Computed values

| Compound | System | Method | Remark | Passivation reaction energy (negative if exothermic) exchanging atoms with orthorhombic S8 (Fermi level at mid-gap of In0.5Ga0.5As) [eV] | Passivation reaction energy (negative if exothermic) from H2S, releasing H2 (Fermi level at mid-gap of In0.5Ga0.5As) [eV] |
|---|---|---|---|---|---|
| arsenic vacancy with an added sulfur atom near the interface of Al2O3 deposited on cation-terminated In0.5Ga0.5As(001) | 2.0 Å from interface 1 into the In0.5Ga0.5As, whose upper (001) face is cation-terminated and abuts Al2O3 | HSE06 hybrid DFT | one site in one model; includes a wider rearrangement of the stack; not checked against measurements | -2.24 | -1.81 |